Calculated properties

r2SCAN+rVV10 predicts that a short-circuited Mo(110)/Hf₀.₅Zr₀.₅O₂(001)/Mo(110) capacitor with a polar Pca2_1 film (N = 8 cation planes, ordered alloy, bcc Mo strained to the film, abrupt monodomain model, polarization counted from cubic fluorite, pointing away from the bottom interface, one added H between cation planes 7 and 8 counted up from the bottom, one per 79 Å², neutral supercell) (remark: not checked against measurements) has a post-relaxation distance from the extra H to its nearest Zr of 2.13 Å, a post-relaxation distance from the extra H to its nearest O of 2.32 Å and a post-relaxation distance from the extra H to its nearest Hf of 2.03 Å.